Simulation summary

monoclinic zirconia, substitutional vanadium impurity at the Zr site, charge -1, spin 1, about C1 symmetry, nucleus: Zr with 7 O at 2.08 to 2.27 Å, 3.42 Å from the atom with the most spin by DD-PBE0 on HSE06 geometries (remark: not checked against measurements) -> ⁹¹Zr nuclear quadrupole coupling constant (NQCC) -17.8 MHz
HfZrO4 (space group Pc), Al on Hf's site next to Al on Hf's site, polar orthorhombic phase, Hf and Zr in alternate (001) planes, charge -1, spin 1/2, about C1 symmetry, nucleus: Zr with 7 O at 2.03 to 2.33 Å, 2.22 Å from the atom with the most spin by DFT-HSE06 (remark: this charge is never the stable one) -> ⁹¹Zr nuclear quadrupole coupling constant (NQCC) -34.9 MHz, electric field gradient asymmetry parameter 0.84, Voronoi spin population of the atom -0.008 electrons, s contribution to the site's PAW-sphere spin magnetisation -0.002 electrons, d-projected spin magnetization within the atom's PAW sphere -0.006 electrons